Calculated properties

trigonal K3C4S [P3m1]
functional: r2SCAN+rVV10, for the best-conducting or the mean polarisation
energy of the lowest plasmon for the best-conducting or the mean polarisation: 1.70 eV

hexagonal InSiPS [P63mc]
functional: HSE06
least vertical distance from the electrons' band to the next, near its edge, in HSE06, up to 5 eV: 0.00 eV
limited density-of-states mass of the electrons in HSE06: 2.31 mₑ

HgBe4Te5 [I-4m2]
functional: r2SCAN
calculated band gap: 1.47 eV

trigonal Ta2Nb2C3S2 [P-3m1]
functional: r2SCAN+rVV10
volume: 13.6 Å³ per atom